Simulation summary

compound & symmetry & system & functional & remark & result \\
\hline
barium neodymium protactinium oxide (Ba$_2$NdPaO$_6$) & Fm$\bar{3}$m, #225 & - & DFT (PBEsol) & - & volume 17 Å³/atom \\
CuFeC$_2$O$_6$ & R$\bar{3}$, #148 & - & r2SCAN+rVV10 & - & volume 9 Å³/atom \\
MgHfO$_3$ (magnesium hafnate) & C2/m, #12 & - & DFT (PBEsol) & - & calculated band gap 4.3 eV \\
BaLaCo2O6 & P4/mmm & spins alternating (001) planes & DFT (r2SCAN) & doubtful: it includes the strain energy of another functional's geometry & energy relative to the ferromagnetic start 165.2 meV per Co atom \\